Computed values

With MS1, we obtain for Sn$_4$Cu$_4$Pd$_3$Ni$_5$ (Pmmm, no. 47) (remark: doubtful: it includes the strain energy of another functional's geometry) an energy of mixing from Pd2CuSn and Ni2CuSn in the Pmmm structure of 21.99 meV/atom.